First-principles data

[PBE] BiRuSc2O6 (R3): magnetization M = 0.10 Bohr magnetons per atom
[PBE] PdNi (R-3m, no. 166), -1.5% uniaxial strain along [11-20], other dimensions held: magnetization M = 0.50 Bohr magnetons per atom